{"compound": "FeBr2", "system": "sheet", "method": "DFT-PBEsol", "average nearest-neighbor distance [Å]": 2.572, "vertical distance between the top and bottom atoms [Å]": 2.992, "lattice parameter a [Å]": 3.623, "⟨d⟩ from the Fe site to its 6 NNs [Å]": 2.572}
{"compound": "Ba2SnO4 (barium orthostannate)", "space_group": "I4/mmm", "system": "at the lattice parameters of Ba2PbO4", "method": "DFT-PBEsol", "average nearest-neighbor distance [Å]": 2.263, "⟨d⟩ from the Sn site to its 6 NNs [Å]": 2.127}
{"compound": "BeS (beryllium sulphide)", "space_group": "F-43m", "system": "at the lattice parameters of BeSe", "method": "DFT-PBE", "average nearest-neighbor distance [Å]": 2.240, "⟨d⟩ from the S site to its 4 NNs [Å]": 2.240}
{"compound": "Ga1 In1 Se2", "system": "sheet, uniaxially strained by +2% along a shortest lattice vector, transverse dimensions unchanged", "method": "DFT-PBEsol", "average nearest-neighbor distance [Å]": 2.556, "vertical distance between the top and bottom atoms [Å]": 5.058, "d_min(Ga–first shell) [Å]": 2.500, "first-shell Ga bond distance (max.) [Å]": 2.608}
{"compound": "Ge3 N8 Si3", "space_group": "R3", "system": "under biaxial strain of +2.25% in the (0001) plane, other dimensions fixed", "method": "DFT-PBE", "average nearest-neighbor distance [Å]": 1.798, "d_min(Ge–first shell) [Å]": 1.853, "first-shell Ge bond distance (max.) [Å]": 1.900}
{"compound": "Mo1 W2 Zr1", "space_group": "P2/m", "system": "sheared by +3% between the [001] and [010] axes", "method": "DFT-PBE", "average nearest-neighbor distance [Å]": 2.753, "d_min(Zr–first shell) [Å]": 2.780, "first-shell Zr bond distance (max.) [Å]": 2.866}
{"compound": "C1 Ge4 Si5", "space_group": "R3m", "system": "uniaxial [1-100] strain of +3%, laterally clamped", "method": "DFT (r2SCAN)", "average nearest-neighbor distance [Å]": 2.277, "d_min(C–first shell) [Å]": 2.019, "first-shell C bond distance (max.) [Å]": 2.393}
{"compound": "Ga3AlAs4", "space_group": "P3m1", "system": "+3.6% uniaxial strain along [0001], other dimensions held", "method": "DFT (r2SCAN)", "average nearest-neighbor distance [Å]": 2.471, "d_min(Al–first shell) [Å]": 2.468, "first-shell Al bond distance (max.) [Å]": 2.533}
{"compound": "Al1 As3 In2", "space_group": "Imm2", "system": "at the lattice parameters of In2GaAs3", "method": "DFT-PBEsol", "average nearest-neighbor distance [Å]": 2.515, "⟨d⟩ from the Al site to its 4 NNs [Å]": 2.471}
{"compound": "Ba2 Ca1 S6 W1", "space_group": "I4/m", "system": "under biaxial strain of +3% in the (100) plane, other dimensions fixed", "method": "DFT-PBEsol", "average nearest-neighbor distance [Å]": 2.587, "d_min(Ba–first shell) [Å]": 3.199, "first-shell Ba bond distance (max.) [Å]": 3.553}
{"compound": "O3 Sn1 Zr2", "space_group": "P-6m2", "system": "at the lattice parameters of Zr2GeO3", "method": "DFT-PBEsol", "average nearest-neighbor distance [Å]": 2.285, "⟨d⟩ from the Sn site to its 14 NNs [Å]": 3.000}
{"compound": "C2 Ge1 Si3", "space_group": "Pmm2", "system": "under biaxial strain of +1.6% in the (010) plane, other dimensions fixed", "method": "DFT-PBEsol", "remark": "doubtful: the k-mesh, or the interpolation on it, may be too coarse", "average nearest-neighbor distance [Å]": 2.002, "d_min(Ge–first shell) [Å]": 2.330, "first-shell Ge bond distance (max.) [Å]": 2.415}
{"compound": "Mg2GeSiN4", "space_group": "P21", "system": "+1% biaxial strain in the (010) plane, other dimensions held", "method": "DFT-PBEsol", "average nearest-neighbor distance [Å]": 1.864, "d_min(Si–first shell) [Å]": 1.754, "first-shell Si bond distance (max.) [Å]": 1.778}
{"compound": "Ag3 Cu2 Ni1 Sn2", "space_group": "Pmm2", "system": "under biaxial strain of -2.25% in the (001) plane, other dimensions fixed", "method": "DFT (r2SCAN)", "average nearest-neighbor distance [Å]": 2.677, "d_min(Cu–first shell) [Å]": 2.630}
{"compound": "Cl3 I3 Ti2", "space_group": "Pm", "system": "uniaxial [010] strain of +2.25%, laterally clamped", "method": "PBE+D3(BJ)", "average nearest-neighbor distance [Å]": 2.543, "d_min(I–first shell) [Å]": 2.742, "first-shell I bond distance (max.) [Å]": 2.819}
{"compound": "Mg2SiO4 (magnesium orthosilicate)", "space_group": "Fd-3m", "system": "uniaxial [110] strain of -2.4%, laterally clamped", "method": "DFT-PBEsol", "average nearest-neighbor distance [Å]": 1.771, "d_min(Mg–first shell) [Å]": 2.032, "first-shell Mg bond distance (max.) [Å]": 2.064}